DFT results

According to PBEsol on HSE06 geometries, N at the O position in B1 magnesium oxide (charge +2, spin 1/2, about C2v symmetry, nucleus: Mg with 5 O at 1.93 to 2.16 Å and 1 N at 1.98 Å, 1.98 Å from the atom with the most spin, mean of 2 alike) (remark: this charge is never the stable one) has an e²qQ/h for ²⁵Mg of 10.6 MHz and a Voronoi spin population of the atom of -0.003 electrons.